Within r2SCAN+rVV10, trigonal CsLiPuBr6 (P-31c, #163) is found to have a conduction-band density-of-states effective mass of 11 m_e, an electron effective density of states (Nc) at room temperature of 9.4e+20 cm^-3, a gap to the next-higher conduction band in the same spin channel of 0.00 eV, an energy offset to the CBM of the other spin channel of 1.15 eV, a hole effective mass mh* of 3.9 m_e and a hole density-of-states effective mass of 3.3 m_e.

Within r2SCAN+U, monoclinic Ca2LaFe2GaO8 (Pm, #6) is found to have a conduction-band density-of-states effective mass of 10 m_e, an electron effective density of states (Nc) at room temperature of 8.1e+20 cm^-3, a gap to the next-higher conduction band in the same spin channel of 0.03 eV, a hole effective mass mh* of 1.8 m_e, a hole density-of-states effective mass of 5.7 m_e and a Nv at room temperature of 3.4e+20 cm^-3.

Within r²SCAN, cubic (NH4)2NaInF6 (Fm-3m, #225) is found to have a conduction-band density-of-states effective mass of 0.56 m_e, an electron effective density of states (Nc) at room temperature of 1e+19 cm^-3, a gap to the next-higher conduction band of 3.82 eV, a hole effective mass mh* of 8.8 m_e, a hole density-of-states effective mass of 36 m_e and a Nv at room temperature of 5.5e+21 cm^-3.

monoclinic TaNb3V4O20 (Pm, #6) was studied in r²SCAN, where its conduction-band density-of-states effective mass equals 0.94 m_e, its electron effective density of states (Nc) at room temperature equals 2.3e+19 cm^-3, its gap to the next-higher conduction band equals 0.00 eV, its hole effective mass mh* equals 2.8 m_e, its hole density-of-states effective mass equals 4.7 m_e and its Nv at room temperature equals 2.5e+20 cm^-3.

monoclinic BiZnCoO5 (P2_1/c, #14) was studied in r2SCAN+U, where its conduction-band density-of-states effective mass equals 0.46 m_e, its electron effective density of states (Nc) at room temperature equals 7.8e+18 cm^-3, its gap to the next-higher conduction band in the same spin channel equals 0.74 eV, its hole effective mass mh* equals 9.4 m_e, its hole density-of-states effective mass equals 13 m_e and its Nv at room temperature equals 1.1e+21 cm^-3.

monoclinic C6H8CuIN2 (P2_1/c, #14) was studied in r2SCAN+rVV10, where its conduction-band density-of-states effective mass equals 2.9 m_e, its electron effective density of states (Nc) at room temperature equals 1.2e+20 cm^-3, its gap to the next-higher conduction band equals 0.00 eV, its hole effective mass mh* equals 1.3 m_e, its hole density-of-states effective mass equals 3.4 m_e and its Nv at room temperature equals 1.6e+20 cm^-3.

monoclinic Li5CuSe3 (C2/c, #15) was studied in r²SCAN, where its conduction-band density-of-states effective mass equals 0.27 m_e, its electron effective density of states (Nc) at room temperature equals 3.6e+18 cm^-3, its gap to the next-higher conduction band equals 0.29 eV, its hole effective mass mh* equals 1.1 m_e, its hole density-of-states effective mass equals 2.0 m_e and its Nv at room temperature equals 7.1e+19 cm^-3.

Within r2SCAN+U, monoclinic Mn5V4O12 (C2/c, #15) is found to have a conduction-band density-of-states effective mass of 7.5 m_e, an electron effective density of states (Nc) at room temperature of 5.1e+20 cm^-3, a gap to the next-higher conduction band in the same spin channel of 0.00 eV, an energy offset to the CBM of the other spin channel of 0.62 eV, a hole effective mass mh* of 14 m_e and a hole density-of-states effective mass of 8.4 m_e.

tetragonal CoGaAlO4 (P4_122, #91) was studied in r2SCAN+U, where its conduction-band density-of-states effective mass equals 0.37 m_e, its electron effective density of states (Nc) at room temperature equals 5.7e+18 cm^-3, its gap to the next-higher conduction band in the same spin channel equals 0.11 eV, its hole effective mass mh* equals 13 m_e, its hole density-of-states effective mass equals 7.2 m_e and its Nv at room temperature equals 4.9e+20 cm^-3.

Within r2SCAN+U, orthorhombic CdGaCrO4 (Imma, #74) is found to have a conduction-band density-of-states effective mass of 0.32 m_e, an electron effective density of states (Nc) at room temperature of 4.5e+18 cm^-3, a gap to the next-higher conduction band in the same spin channel of 0.88 eV, a hole effective mass mh* of 3.4 m_e, a hole density-of-states effective mass of 7.1 m_e and a Nv at room temperature of 4.7e+20 cm^-3.

Within r2SCAN+U+rVV10, monoclinic InTiVBr6 (C2, #5) is found to have a conduction-band density-of-states effective mass of 6.9 m_e, an electron effective density of states (Nc) at room temperature of 4.6e+20 cm^-3, a gap to the next-higher conduction band in the same spin channel of 0.01 eV, an energy offset to the CBM of the other spin channel of 0.72 eV, a hole effective mass mh* of 2.4 m_e and a hole density-of-states effective mass of 1.5 m_e.

Within r²SCAN, orthorhombic Ho(CO3)(OH) (P2_12_12_1, #19) is found to have a conduction-band density-of-states effective mass of 11 m_e, an electron effective density of states (Nc) at room temperature of 9e+20 cm^-3, a gap to the next-higher conduction band of 0.00 eV, a hole effective mass mh* of 3.1 m_e, a hole density-of-states effective mass of 4.2 m_e and a Nv at room temperature of 2.2e+20 cm^-3.

Within r²SCAN, monoclinic SmDy2ErN4 (P2/m, #10) is found to have a conduction-band density-of-states effective mass of 0.49 m_e, an electron effective density of states (Nc) at room temperature of 8.5e+18 cm^-3, a gap to the next-higher conduction band of 0.01 eV, a hole effective mass mh* of 0.48 m_e, a hole density-of-states effective mass of 0.99 m_e and a Nv at room temperature of 2.5e+19 cm^-3.

Within r2SCAN+U, Co2(OH)3Br (C2/m) is found to have a conduction-band density-of-states effective mass of 25 m_e, an electron effective density of states (Nc) at room temperature of 3.1e+21 cm^-3, a gap to the next-higher conduction band in the same spin channel of 0.01 eV, an energy offset to the CBM of the other spin channel of 0.01 eV, a hole effective mass mh* of 2.4 m_e and a hole density-of-states effective mass of 1.5 m_e.

Within r2SCAN+U, NiAl2O4 (Cm) is found to have a conduction-band density-of-states effective mass of 7.1 m_e, an electron effective density of states (Nc) at room temperature of 4.8e+20 cm^-3, a gap to the next-higher conduction band in the same spin channel of 0.06 eV, a hole effective mass mh* of 34 m_e, a hole density-of-states effective mass of 11 m_e and a Nv at room temperature of 9.2e+20 cm^-3.

Within r²SCAN, rhombohedral BaPu(BO3)2 (R-3, #148) is found to have a conduction-band density-of-states effective mass of 3.6 m_e, an electron effective density of states (Nc) at room temperature of 1.7e+20 cm^-3, a gap to the next-higher conduction band in the same spin channel of 0.32 eV, an energy offset to the CBM of the other spin channel of 1.28 eV, a hole effective mass mh* of 8.5 m_e and a hole density-of-states effective mass of 6.8 m_e.